Formula & Space group & Method & Average DOS within approximately ±0.4 eV of the Fermi level [states/eV per atom] \\
\hline
Mg1 O1 Sc2 & R$\bar{3}$m & MS-PBEl & 0.598 \\